Task: estimate the PET-OMAD-S (machine-learned potential) result for Al3P2As (P3m1).
Answer: bulk modulus 78 GPa

Task: estimate the PET-OMAD-S+D3(BJ) (machine-learned potential) result for BeLiKTe$_{2}$ (#156).
Answer: bulk modulus 33 GPa

Q: What does HSE06 give for MoNb$_{2}$Ti (#216)?
A: The bulk modulus is 184 GPa.

Task: estimate the PBEsol result for Ni2As (Fm-3m).
Answer: bulk modulus 172 GPa

Q: What does PBEsol give for ThAg$_{2}$Rb$_{2}$S$_{4}$ (#12)?
A: The bulk modulus is 38 GPa.

Q: What does PET-OMat-S (machine-learned potential) give for SnHf$_{2}$ (#65)?
A: The bulk modulus is 107 GPa.

Task: estimate the WC result for SrCaSeTe (#160).
Answer: bulk modulus 45 GPa

Task: estimate the PBEsol result for K2LiNbO4 (I-4).
Answer: bulk modulus 38 GPa

Task: estimate the PET-OMat-S (machine-learned potential) result for SnPd$_{2}$Au (#119).
Answer: bulk modulus 130 GPa

Task: estimate the PBEsol result for Na$_{2}$HOBr (#11).
Answer: bulk modulus 26 GPa

Q: What does PET-MAD-S 1.6 (machine-learned potential) give for ordered TaSi$_{0.75}$Ge$_{0.25}$ (#12)?
A: The bulk modulus is 155 GPa.

Task: estimate the PET-OMat-S (machine-learned potential) result for Ni$_{2}$PtCo$_{5}$ (#139).
Answer: bulk modulus 192 GPa

Q: What does PET-OMat-S (machine-learned potential) give for GaAlSc$_{2}$N$_{4}$ (#12)?
A: The bulk modulus is 203 GPa.

Task: estimate the PBEsol result for CuPtAg (#129).
Answer: bulk modulus 180 GPa

Task: estimate the PET-MAD-S 1.6 (machine-learned potential) result for Ti2HfNbC4 (P4mm).
Answer: bulk modulus 243 GPa

Q: What does LDA give for ZnSnCl6 (R-3)?
A: The bulk modulus is 43 GPa.